DFT results

Task: estimate the hybrid DFT (HSE06) result for rocksalt GaN.
Answer: theoretical least direct gap 4.14 eV and theoretical band gap with spin-orbit coupling 1.90 eV
Experiment gives GaN (2H, P63mc) a band gap of 3.39 eV (300 K) and a band gap of 3.39 eV (direct).

Task: estimate the HSE06+D3 result for Lu2Te3 (R-3m).
Answer: theoretical least direct gap 2.18 eV, theoretical band gap with spin-orbit coupling 0.93 eV, density 7.86 g/cm³ and energy above competing phases 72 meV/atom
In the lab, Lu2Te3 (orthorhombic, Fddd) shows a density of 7.8 g/cm³ (298 K).

Task: estimate the hybrid DFT (HSE06) result for Be8Sn5Se10Cl16 (P-1).
Answer: theoretical least direct gap 1.51 eV

Task: estimate the hybrid DFT (HSE06) result for Ba3Zr2Se2S5 (P42/mnm).
Answer: theoretical least direct gap 1.40 eV and theoretical band gap with spin-orbit coupling 1.40 eV